Computed values

When the CoFe(11-20) surface in R-3m (5.0 Å thick layer) is calculated with GGA-PBEsol, the surface energy σ is 2.73 J/m^2.

We ran PET-OMat-S (machine-learned potential) on the δ′-NbN(10-10) surface in P63/mmc (5.1 Å thick layer) and found that its surface energy σ is 1.63 J/m^2.

We ran GGA-PBE on the beta-MnO2(001) surface (4.3 Å thick layer) (remark: not the ground state) and found that its surface energy σ is 1.96 J/m^2.

We ran PET-OMat-S (machine-learned potential) on the MoRu2Al(110) surface in Fm-3m (8.6 Å thick layer) and found that its surface energy σ is 2.16 J/m^2.

When the Pd2HgCoO4(100) surface in C2/m (17.7 Å thick layer) is calculated with GGA-PBE (remark: doubtful: it includes the strain energy of another functional's geometry), the surface energy σ is 1.62 J/m^2.

When the γ-MoC(11-20) surface in P-6m2 (7.3 Å thick layer) is calculated with MACE-MPA-0 (machine-learned potential), the surface energy σ is 3.20 J/m^2.

We ran PET-MAD-S 1.6 (machine-learned potential) on the (100) surface of Pd2GeSi in P21 (9.8 Å film) and found that its surface energy σ is 0.78 J/m^2.

When the Cd5S3SeTe(11-20) surface in R3m (8.5 Å thick layer) is calculated with PBE+D3(BJ) (remark: doubtful: it includes the strain energy of another functional's geometry), the surface energy σ is 0.44 J/m^2.

We ran GGA-PBE on the HfC(0001) surface in P63/mmc (7.0 Å thick layer) and found that its surface energy σ is 1.63 J/m^2. As measured, HfC (phase not stated) has a mean surface energy of 1.825 J/m² (1773 K, multiphase equilibrium).

When the HfWN2O2(010) surface in Pc (5.0 Å thick layer) is calculated with PET-OMat-S (machine-learned potential), the surface energy σ is 0.51 J/m^2.

We ran GGA-PBEsol on the Ga3PAs2(100) surface in Imm2 (7.9 Å thick layer) and found that its surface energy σ is 0.74 J/m^2.

We ran GGA-PBEsol on the (110) surface of antifluorite Na2S in Fm-3m (9.3 Å film) (remark: doubtful: it includes the strain energy of another functional's geometry) and found that its surface energy σ is 0.41 J/m^2.